Simulation summary

Within r²SCAN+rVV10, a Hf atom (bonded to 4 F, and to 2 Cu of the surface) of intact adsorbed HfF4 on pristine Cu(111) (1.14 nm⁻² coverage) is found to have a d_min(Hf–F) of 1.88 Å, a longest Hf–F bond length of 1.99 Å, a minimum Hf–Cu bond distance to the substrate of 2.94 Å, a Hf-Cu bond length to surface (max) of 2.95 Å and a height along the surface normal, measured from the adsorbate-free slab's topmost heavy atom of 2.6 Å.
A surface Hf atom (bonded to 5 F and 3 O; 2.1 Å below the adsorbate-free surface's top heavy atom) beside reacted HfI4 (split into HfI3 (on F) and I (on Hf)) on fluorinated monoclinic HfO2(-111) with a surface F density of 18.3 × 10¹⁴ cm⁻² (0.76 nm⁻² coverage) was studied in r²SCAN+rVV10 (remark: the surface is metastable, as it has a lower form; other products may be lower), where its d_min(Hf–F) equals 1.90 Å, its longest Hf–F bond length equals 2.31 Å, its d_min(Hf–O) equals 1.95 Å and its longest Hf–O bond length equals 2.25 Å.